At the HSE06 hybrid DFT level, V2Pd3Pt3 (Pmmm) shows a magnetic moment of 0.3 μ_B/atom.

According to DFT (PBEsol), Fe3CoNi8 (Cmmm) has a magnetic moment of 1.2 μ_B/atom.